formula; space group; case; theory; calculated energy gap [eV]
rhombohedral Zn₃Cd₂S₂Te₃; #160; ε_biax = +0.8% in the (0001) plane; DFT-HSE06; 1.01
orthorhombic Rh₅Ta₃; #38; cell parameters taken from Mo₃Rh₅; DFT-PBEsol; 0.00
orthorhombic ZnSrBaP₂; #36; -; TASK; 1.48
monoclinic KRbCs₂ClF₃; #6; -; PBEsol+D3(BJ); 5.37
BeCd3Te3S; Cm; -; DFT-HSE06; 1.84
cubic PbZnBa₂; #225; -; PBEsol+D3(BJ); 0.00
rhombohedral PdSrF₆; #148; -; GW (G0W0@HSE06); 6.98
orthorhombic NbTaP₂; #25; -; DFT-HSE06; 0.00